| crystal | case | method | remark | barrier height for polarization switching [meV per formula unit] |
|---|---|---|---|---|
| polar Pca2₁ Hf0.5Zr0.5O2 containing Sr on 3.12% of cation sites together with compensating O-site vacancies on 1.56% of O sites | (111) film at -1% biaxial strain, one quasi-random Zr16Hf15SrO63 cell, uniform polarization reversal through the tetragonal structure | HSE06 on r²SCAN+rVV10 geometries | not checked against measurements | 54.5 |